Calculated properties

With PBEsol on HSE06 geometries, we obtain for an O vacancy with added N (charge +2; spin moment 1 μB; 0.6 Å into the amorphous InGaZn4O7 from the interface; nearest its centre are N at 0.0 Å, O at 1.3 Å and Ga at 1.9 Å) in a stack of amorphous Al2O3 on amorphous InGaZn4O7 (remark: atoms' shifts narrowly missed their lab check; one small model of the interface; includes a wider rearrangement of the stack) a defect-induced initial-state O 1s binding-energy shift for one atom 3.0 Å from the defect center (2nd highest value among 3 site types at that distance) of 0.05 eV, an initial-state O 1s BE shift due to the defect for the atom with the highest of 3 distinct values 3.0 Å from its center of 0.28 eV, a defect-induced O 1s core-level binding-energy shift without final-state effects, for an individual atom 3.1 Å from the defect centre of 0.30 eV, a defect-induced Ga 2p core-level binding-energy shift without final-state effects, for an individual atom 3.2 Å from the defect centre of 0.19 eV, an initial-state contribution to the defect-induced O 1s binding-energy shift ΔE_B of an individual atom 3.3 Å from the defect center (algebraically lower of 2 distinct shifts at that distance) of 0.17 eV and a defect-induced chemical shift of the oxygen 1s binding energy (initial state, one atom, higher-valued of 2 environments at 3.3 Å from the defect centre) of 0.46 eV. Calculations on Si_{C}–Mg_{Si} in 4H-silicon carbide (ground-state configuration in each charge state) with r2SCAN (remark: not checked against measurements) yield an algebraically smallest eigenvalue of P_ij, the elastic dipole tensor, in the 0 charge state (positive if the crystal expands) of 5.0 eV, a middle principal value of the elastic dipole tensor P_ij at q = 0 (positive = expands the crystal) of 36.6 eV and an elastic dipole tensor, max. principal value (q = 0, > 0 for expansion) of 36.6 eV. With r2SCAN, we obtain for a C_{i} center in GaAs (gallium arsenide) (charge +1, C2v symmetry, local vibrational mode: the 2nd highest of 2) a harm. freq. of 746 cm-1, a harmonic wavenumber for a supercell of 64 lattice sites with single-k-point sampling of 761 cm-1 and a harmonic frequency with ¹³C substituted for ¹²C at the defect C atom of 720 cm-1. Calculations on a Mn_{N} center in hexagonal NbN (niobium nitride) (P-6m2) with PBEsol on r2SCAN geometries (remark: not checked against measurements) yield a defect formation energy of dissolved Mn, chemical potentials set by bulk Mn and N2 of 7.31 eV. With r2SCAN, we obtain for an In atom (bonded to 5 O at 2.13 to 2.30 Å) in In-Ga-Zn oxide (amorphous, 10:1:1 metal atomic ratio) (defect-free, melt-quenched sample 6) (remark: such values missed their lab check, which had only other elements; a learned potential made the glass) a ¹¹⁵In quadrupole coupling C_Q (eQV_zz/h) of 191 MHz and a η (EFG) of 0.58. Calculations on an In atom (bonded to 6 O; 3.80 Å from the defect) at interstitial H (charge -1; as a hydroxyl; nearest metals Zn at 2.4 Å, Zn at 2.4 Å, Zn at 2.5 Å, In at 2.5 Å and In at 3.1 Å) in amorphous oxide of In and Zn in the atomic ratio 5:1 with r2SCAN (remark: such values missed their lab check, which had only other elements; a learned potential made the glass; metals trap two of the electrons, and in HSE06 such forms are almost never as stable as charge +1; includes a lasting rearrangement of the glass) yield a ¹¹⁵In quadrupole coupling C_Q (eQV_zz/h) of -132 MHz and a η (EFG) of 0.50. With HSE06 on r2SCAN geometries, we obtain for an O atom (bonded to 1 In and 2 Ga; to 2 In and 2 Ga without the defect; 2.80 Å from the defect) at an O vacancy with one H 2.9 Å away (charge -1; as H on metal; the missing O was bonded to 2 In and 2 Ga; the metals nearest to the vacant site are Zn at 0.9 Å, In at 2.2 Å, In at 2.4 Å, Ga at 2.6 Å and Zn at 3.4 Å) in In-Ga-Zn oxide (amorphous, 2:3:1 metal atomic ratio) (remark: such values missed their lab check; a learned potential made the glass; metals trap two of the electrons, and in HSE06 such forms are almost never as stable as charge +1) a ¹⁷O quadrupolar coupling constant C_Q of -4.50 MHz. Calculations on the reaction HF* + O* → OH* + F* on Al/Cu-terminated η2-CuAl(001) (axes b < c < a) with harmonic transition-state theory on optB88-vdW//rev-vdW-DF2 (remark: the same calculation in rev-vdW-DF2 missed its lab check on barriers) yield a log10(k_f/s⁻¹) at 200 °C, per site at unit coverages of 12.0, a log10(k_f/s⁻¹) at 300 °C, per site at unit coverages of 12.1, a log10(k_f/s⁻¹) at 400 °C, per site at unit coverages of 12.3 and a 300 °C reverse rate constant per site at unit coverages, log10(k/s⁻¹) of -2.2. With r2SCAN ΔSCF, we obtain for an Ag_{Ga} center in CuAu-I ordered InGaAs2 (P-4m2) (In and Ga in alternate (001) planes (the real alloy is mostly random), charge -2, atom: As with 1 Ga at 2.41 Å, 1 Ag at 2.55 Å and 2 In at 2.58 Å, 2.5 Å from the defect) (remark: such values missed their lab check; one k-point can split like atoms by about 0.3 eV) a change in arsenic 3d binding energy from its perfect-crystal value of -0.89 eV, an As 3d BE shift due to initial-state effects, relative to the perfect lattice of -0.89 eV and a final-state contribution to the As 3d core-level shift relative to the perfect crystal of 0.00 eV. With r2SCAN, we obtain for La_{Al}–La_{Al} in α-alumina (ground-state configuration in each charge state) (remark: not checked against measurements) an E(+/0) - E_VBM of 0.58 eV, a dε(+1/0)/dP, referenced to the VBM of 2 meV/GPa and a ∂(E_CBM − ε(+1/0))/∂P of 47 meV/GPa. Calculations on an O atom (bonded to 1 Ga and 3 Zn; 2.81 Å from the defect) at an O vacancy holding two H (charge 0; as two H on metals; the missing O was bonded to 4 Zn; nearest metals Zn at 2.0 Å, Zn at 2.1 Å, Zn at 2.4 Å, Zn at 2.8 Å and Zn at 2.9 Å) in amorphous oxide of Ga and Zn in the atomic ratio 1:5 with HSE06 on r2SCAN geometries (remark: such values missed their lab check; a learned potential made the glass; includes a lasting rearrangement of the glass) yield a ¹⁷O quadrupolar coupling constant C_Q of 4.16 MHz. Calculations on the aqueous cleavage of the Si-O bond of Si(CH=CH2)(CH3)2-OSiH3 (a cluster model of a silylated oxide or low-k film) by HF with H3O⁺ (adduct-free direct pathway, 1 M etchant as a preformed complex, 3 added explicit waters) with PBE0-D3(BJ)/SMD//B3LYP-D4 (remark: this method missed its lab check; the change with temperature is unreliable) yield a log10 of the reaction rate per bond in 1/s from the Eyring equation at 80 °C with the preassociated etchant complex at 1 M of -1.2. With r2SCAN+rVV10, we obtain for an N atom (bonded to 2 C and Si; one of 3 alike) of intact adsorbed SiH(NMe2)3 on bare (001) surface of C54-TiSi2 (at a coverage of 0.64/nm²) (remark: the thin slab distorts; the surface is metastable, as it has a lower form) a bond length d(N-C) of 1.45 Å, a bond length d(N-Si) of 1.70 Å and a vertical position with respect to the top non-H surface atom prior to adsorption of 3.6 Å. Calculations on F_{i}–Zr_{In} in cubic indium oxide (q = 0, 6-fold coordinated In site, host In–O bond lengths 2.13–2.23 Å) with r2SCAN yield a 2-atom average of the O net atomic charge (Bader) at 2.0 Å from the defect center of -1.29 e, a net Bader charge of one oxygen atom located 2.1 Å from the centre of the defect of -1.31 e, a net Bader charge of one oxygen atom located 2.5 Å from the centre of the defect of -1.33 e, a 2-atom average of the In net atomic charge (Bader) at 2.9 Å from the defect center of 1.98 e, a net Bader charge of one oxygen atom located 3.0 Å from the centre of the defect of -1.32 e and a net Bader charge of one indium atom located 3.1 Å from the centre of the defect of 1.96 e. With LAK + Landauer transport, we obtain for Cu substituting for Ni at the (101) twin boundary in MnP-type NiSi (0.99 solute atoms per nm²) (remark: the same calculation in r2SCAN missed its lab check on pure metals' clean boundaries; a lower structure may exist; may not be converged) a segregation-induced change in GB specific resistance of -0.37 fΩ m², a RA of 1.39 fΩ m², a R̄ of 46.1 % and a Landauer conductance per unit area of 0.3330 ×10¹⁵ S/m². With PBEsol, we obtain for Hf-doped Σ5 (210)[001] symmetric tilt grain boundary of bcc Mo (areal solute density 1/0.89 nm⁻²) (remark: only its sign in r2SCAN was checked against measurements) a ΔW_sep per solute atom (Rice-Wang), as-cleaved solute site, negative for embrittlement of -0.22 eV. With r2SCAN, we obtain for heavily doped ZnTe (F-43m) with 3.12% substitution of Zn by Li ([Li] = 5.6×10²⁰ cm⁻³) (periodically repeated neutral impurity, at the pure host's r2SCAN+rVV10 lattice constants, SOC not included) (remark: not checked against measurements) a VBM shift upon doping, with host-core alignment of 0.043 eV, a Bloch spectral weight of the VB edge of 99 %, a percentage contribution of lithium to the valence band maximum (VBM) of 0.3 %, a shift of the conduction band minimum on doping, referenced to the host atomic cores of 0.070 eV, a spectral weight retained by the conduction band edge of 93 % and a Li share of the CB edge of 0.1 %. Calculations on the O atom (of those within 4 Å) whose 1s level changes most at interstitial H (charge -1) in amorphous oxide of In and Ga in the atomic ratio 1:2 with LAK on r2SCAN geometries (remark: such values missed their lab check; a learned potential made the glass; some sites include a lasting rearrangement of the glass; most sites probably have a lower form) yield a mean absolute nuclear quadrupole coupling constant C_Q of oxygen-17 across 32 sites of 4.10 MHz, a smallest absolute ¹⁷O quadrupole coupling constant C_Q among 32 sites of 1.57 MHz, a maximum absolute nuclear quadrupole coupling constant C_Q of oxygen-17 among 32 sites of 5.94 MHz, a 1σ dispersion in the magnitude of C_Q (e²qQ/h) for ¹⁷O over 32 sites of 1.33 MHz, a size of the quadrupole coupling C_Q of ¹⁷O, mean over the 3 sites where it's bonded to 3 Ga of 5.12 MHz and an average magnitude of C_Q = e²qQ/h for ¹⁷O over the 6 sites with a bonding environment of 2 In and 1 Ga of 4.66 MHz. With PBEsol, we obtain for tetragonal (P42/nmc) ZrO2 with uncompensated vacancies on 3.12% of the O sites (clamped to the polar phase's (001) plane at 0% biaxial strain, in its own lowest orientation, Zr32O62 cell) (remark: the same calculation in r2SCAN+rVV10 missed its lab check) an energy relative to the polar orthorhombic Pca2_1 film of 28.4 meV per formula unit. Calculations on the gas-phase dissociative ionization e⁻ + Co(EtCp)H → CoH⁺ + EtCp + 2 e⁻ with CCSD(T)//ωB97X-D3(BJ) (remark: not checked against measurements) yield a minimum energy thermochemically required for the reaction at 0 K of 11.56 eV. Calculations on an O atom (bonded to 3 In; 3.34 Å from the defect) at an O vacancy with one H 3.1 Å away (charge -1; as H on metal; the missing O was bonded to 3 In; the metals nearest to the vacant site are In at 1.5 Å, In at 2.1 Å, In at 2.4 Å, Zn at 2.4 Å and In at 3.6 Å) in amorphous oxide of In and Zn in the atomic ratio 2:1 with r2SCAN (remark: not checked against measurements; a learned potential made the glass; it may ionize in a larger cell; metals trap two of the electrons, and in HSE06 such forms are almost never as stable as charge +1; includes a lasting rearrangement of the glass; without the cell's charged background, about 0.2 eV higher per unit of positive charge; with the core hole its sign may differ) yield an initial-state O 1s core-level shift (CLS) from the mean O binding energy in the defect-free film of -0.11 eV and an initial-state oxygen 1s core-electron binding energy minus that of the same atom without the defect of 0.10 eV. With HSE06, we obtain for an Ar_{i} center in rhombohedral lanthanum aluminate (each chemical potential set to the energy per atom of the pure element) (remark: a lower state may be missing; not checked against measurements) an energy of defect formation with the Fermi level at the gap centre of 10.52 eV, an energetically most favorable charge state, Fermi level halfway between VBM and CBM of 0.00 e, a charge-state +2 formation energy (E_F at the VB maximum) of 5.70 eV and a charge-state 0 formation energy (E_F at the VB maximum) of 10.52 eV. With PBEsol, we obtain for a random distribution of Ru on the Al sublattice of cubic Al3Sc (scandium trialuminide) (Pm-3m) (Al-site fraction 8%, overall site fraction 5.8/100) a typical nearest-neighbour Ru–Ru separation of 3.35 Å, a typical distance d(Ru–Sc) to the closest Sc atom of 2.84 Å, a typical distance d(Ru–Al) to the closest Al atom of 2.68 Å, a typical nearest-neighbour Sc–Sc separation of 4.03 Å, a typical distance d(Sc–Al) to the closest Al atom of 2.83 Å and a typical nearest-neighbour Al–Al separation of 2.81 Å. With optB88-vdW//rev-vdW-DF2, we obtain for the reaction Ni(PF3)* → Ni* + PF3* on Ni-terminated δ-Ni2Si(100) (axes b < a < c) precovered with 8.6 SiCl per nm² (in-plane cell area 1.05 nm²) (remark: the same calculation in rev-vdW-DF2 missed its lab check on clean surfaces' barriers; the layer has a lower arrangement that the search missed; the layer rearranges into a higher form than its reference, and a lower one may exist; it binds differently on the clean surface; the clean surface's value is doubtful) an E_TS(covered) − E_TS(clean), both relative to the gas phase of 0.95 eV.